Computed values

(112̄0)-oriented AlGeO₃ surface [P3̄1m, trigonal], film thickness 7.3 Å by HSE06 → calculated smallest direct gap 4.100 eV
KCNS, thin film exposing the (010) face, approx. thickness 13 Å, Te instead of the outermost S by HSE06@PBE → calculated smallest direct gap 4.626 eV
KZnP, thin film exposing the (112̄0) face, approximately 8 Å thick by PBEsol → calculated smallest direct gap 1.429 eV
In₂AlAs₃ [P6₃mc, hexagonal] by HISS → calculated smallest direct gap 1.347 eV
(001)-oriented pyrite-type iron ditelluride surface [Pa3̄, cubic], film thickness 6.2 Å by HSE06 → calculated smallest direct gap 1.859 eV
(001)-oriented PtBiS surface [P2₁3, cubic], film thickness 6.3 Å by HSE06 → calculated smallest direct gap 0.803 eV
(110)-oriented RbAgC₂ surface [P4/mmm, tetragonal], film thickness 15.8 Å by HISS → calculated smallest direct gap 3.921 eV
Cd₃ZnSe₃Te [Cm, monoclinic] by HISS → calculated smallest direct gap 1.666 eV
FrLi2As [Pmmn], (010) surface, 7.0 Å film by HISS → calculated smallest direct gap 1.510 eV
KMnO4 [Pnma], (001) surface, 3.7 Å film by HISS → calculated smallest direct gap 4.351 eV
sodium antimony disulfide (NaSbS₂), thin film exposing the (001) face, approx. thickness 11 Å, Tl instead of the outermost Na by HSEsol → calculated smallest direct gap 0.645 eV
(101)-oriented Sr₂La₄Sn₃O₂ surface [I4/mmm, tetragonal], film thickness 9.7 Å by HSE06 → calculated smallest direct gap 0.358 eV